the gas-phase dissociative electron attachment e⁻ + ZnEtCl → ZnEt⁻ + Cl | PBE0-D3(BJ)//ωB97X-D3(BJ) (remark: not checked against measurements) | 0 K thermochemical limit for the reaction 3.87 eV
the gas-phase dissociative electron attachment e⁻ + AlCl2(NC4H8) → AlCl(NC4H8)⁻ + Cl, ligand: pyrrolidino | CCSD(T)//ωB97X-D3(BJ) (remark: not checked against measurements) | 0 K thermochemical limit for the reaction 3.30 eV
gas-phase electron-impact dissociative ionization PtCl3 + e⁻ → Cl⁺ + PtCl2 + 2e⁻ | CCSD(T)//ωB97X-D3(BJ) (remark: not checked against measurements) | 0 K thermochemical limit for the reaction 14.70 eV
gas-phase ion-pair dissociation e⁻ + PdOCl → PdCl⁺ + O⁻ + e⁻ | r2SCAN-D4//ωB97X-D3(BJ) (remark: not checked against measurements) | 0 K thermochemical limit for the reaction 11.30 eV
gas-phase electron-impact dissociative ionization WHCl + e⁻ → H⁺ + WCl + 2e⁻ | PBE0-D3(BJ)//ωB97X-D3(BJ) (remark: not checked against measurements) | 0 K thermochemical limit for the reaction 16.53 eV
gas-phase ion-pair formation e⁻ + TiCp2Cl2 → TiCp2Cl⁺ + Cl⁻ + e⁻ | ωB97M-V//ωB97X-D3(BJ) (remark: not checked against measurements) | 0 K thermochemical limit for the reaction 6.27 eV
gas-phase dissociative electron attachment e⁻ + ZnMe(SH) → ZnMe + SH⁻ | PBE0-D3(BJ)//ωB97X-D3(BJ) (remark: not checked against measurements) | 0 K thermochemical limit for the reaction 1.46 eV
SH⁺ + WCl5 + 2e⁻ fragmentation channel of gas-phase WCl5(SH) under electron impact | PBE0-D3(BJ)//ωB97X-D3(BJ) (remark: not checked against measurements) | 0 K thermochemical limit for the reaction 11.80 eV
gas-phase electron–ZrOI collision process yielding the ZrI⁺ fragment ion, a neutral O atom and 2 free electrons | PBE0-D3(BJ)//ωB97X-D3(BJ) (remark: not checked against measurements) | 0 K thermochemical limit for the reaction 14.13 eV
gas-phase dissociative electron attachment e⁻ + Nb(OEt)5 → Nb(OEt)4⁻ + OEt | B2GP-PLYP-D3(BJ)//ωB97X-D3(BJ) (remark: not checked against measurements; a structure keeps a stray imaginary mode) | 0 K thermochemical limit for the reaction 3.51 eV
the gas-phase ion-pair formation e⁻ + Zr(OH)2 → Zr(OH)⁺ + OH⁻ + e⁻ | CCSD(T)//ωB97X-D3(BJ) (remark: not checked against measurements; a ground state's spin is unsure) | 0 K thermochemical limit for the reaction 9.89 eV
gas-phase dissociative electron attachment e⁻ + tBuSH → tBu⁻ + SH, parent molecule: tert-butanethiol | B2GP-PLYP-D3(BJ)//ωB97X-D3(BJ) (remark: not checked against measurements) | 0 K thermochemical limit for the reaction 3.10 eV